DFT results

According to r²SCAN, orthorhombic La2O2S (lanthanum oxysulfide) in Amm2 has a net magnetization of 0.00 μB per atom.